DFT results

| Crystal | System | Theory | Remark | Thermochemical threshold at 0 K [eV] |
|---|---|---|---|---|
| the gas-phase ion-pair formation e⁻ + SnHBr → SnH⁺ + Br⁻ + e⁻ | - | CCSD(T)//ωB97X-D3(BJ) | not checked against measurements | 7.31 |
| gas-phase ion-pair formation e⁻ + CMe4 → CH2tBu⁺ (rearranged) + H⁻ + e⁻ | parent molecule: neopentane | B2GP-PLYP-D3(BJ)//ωB97X-D3(BJ) | not checked against measurements | 10.20 |
| reaction SiBr2I2(g) + e⁻ → SiBr2I(g) + I⁻(g) | - | CCSD(T)//ωB97X-D3(BJ) | not checked against measurements | -0.08 |
| ionizing electron collision that splits a free SrCl molecule to give Cl + Sr⁺ + 2e | - | PBE0-D3(BJ)//ωB97X-D3(BJ) | not checked against measurements | 9.97 |
| the gas-phase ion-pair formation e⁻ + H2Se → SeH⁺ + H⁻ + e⁻ | - | PBE0-D3(BJ)//ωB97X-D3(BJ) | not checked against measurements | 12.43 |
| electron-impact ion-pair formation from gas-phase Zn(OH)2 yielding Zn(OH)⁺ and OH⁻ | - | CCSD(T)//ωB97X-D3(BJ) | not checked against measurements | 11.17 |
| gas-phase ion-pair formation e⁻ + Zr(NMe2)2(OH) → Zr(NMe2)(OH)⁺ + NMe2⁻ + e⁻ | - | r2SCAN-D4//ωB97X-D3(BJ) | not checked against measurements | 8.99 |
| gas-phase dissociative electron attachment e⁻ + Zr(MeCp)Me(OMe) → ZrMe(OMe) + MeCp⁻ | - | B2GP-PLYP-D3(BJ)//ωB97X-D3(BJ) | not checked against measurements; a ground state's spin is unsure | 3.17 |
| reaction GeH(OH)(g) + e⁻ → Ge(OH)(g) + H⁻(g) | - | r2SCAN-D4//ωB97X-D3(BJ) | not checked against measurements | 2.12 |
| the gas-phase dissociative ionization e⁻ + SbH2Et → SbHEt + H⁺ + 2 e⁻ | - | r2SCAN-D4//ωB97X-D3(BJ) | not checked against measurements | 16.35 |
| gas-phase WOCl4⁺ production via e⁻ + WOCl4(OH2) → WOCl4⁺ + H2O + 2e⁻ | - | ωB97M-V//ωB97X-D3(BJ) | not checked against measurements | 11.03 |
| gas-phase dissociative ionization e⁻ + TeMe(SH) → TeMe + SH⁺ + 2 e⁻ | - | B2GP-PLYP-D3(BJ)//ωB97X-D3(BJ) | not checked against measurements | 12.45 |
| reaction TiHCl3(g) + e⁻ → TiHCl2(g) + Cl⁻(g) | - | CCSD(T)//ωB97X-D3(BJ) | not checked against measurements; some of this molecule's thresholds have a large triples correction | 0.79 |
| SH⁺ + Zr(SH)3 + 2e⁻ fragmentation channel of gas-phase Zr(SH)4 under electron impact | - | CCSD(T)//ωB97X-D3(BJ) | not checked against measurements | 14.17 |
| gas-phase dissociative ionization e⁻ + tBuNH2 → tBu + NH2⁺ + 2 e⁻ | parent molecule: tert-butylamine | PBE0-D3(BJ)//ωB97X-D3(BJ) | - | 14.49 |
| the gas-phase dissociative electron attachment e⁻ + Zr(iPr)(OMe)3 → Zr(iPr)(OMe)2⁻ + OCH3 | - | r2SCAN-D4//ωB97X-D3(BJ) | not checked against measurements | 4.64 |
| the gas-phase ion-pair formation e⁻ + SnMe(OH)3 → Sn(OH)3⁻ + CH3⁺ + e⁻ | - | ωB97M-V//ωB97X-D3(BJ) | not checked against measurements | 9.67 |
| electron-induced fragmentation of gas-phase HF into H⁺, a neutral fluorine atom and 2 outgoing electrons | - | ωB97M-V//ωB97X-D3(BJ) | not checked against measurements | 19.20 |
| gas-phase ion-pair formation e⁻ + Me2S2 → SMe⁺ + SMe⁻ + e⁻ | parent molecule: dimethyl disulfide | r2SCAN-D4//ωB97X-D3(BJ) | not checked against measurements | 10.01 |
| dissociative electron attachment to gas-phase RuF3(NH2) forming NH2⁻ and RuF3 | - | ωB97M-V//ωB97X-D3(BJ) | not checked against measurements; a ground state's spin is unsure | 1.61 |
| the gas-phase dissociative ionization e⁻ + HfCl2(OEt) → HfCl2⁺ + OEt + 2 e⁻ | - | r2SCAN-D4//ωB97X-D3(BJ) | not checked against measurements; a structure keeps a stray imaginary mode | 12.65 |
| gas-phase dissociative ionization e⁻ + dmp → CH2NMe2⁺ + C2H4 + 2 e⁻ | parent molecule: 3-dimethylaminopropyl radical | PBE0-D3(BJ)//ωB97X-D3(BJ) | not checked against measurements | 6.36 |
| gas-phase electron-impact dissociative ionization e + WCl2(NH2) → WCl(NH2)⁺ + Cl + 2e | - | B2GP-PLYP-D3(BJ)//ωB97X-D3(BJ) | not checked against measurements | 11.89 |
| O atom elimination from MoOS upon gas-phase electron capture to leave the MoS⁻ anion | - | CCSD(T)//ωB97X-D3(BJ) | not checked against measurements; some of this molecule's thresholds have a large triples correction | 4.90 |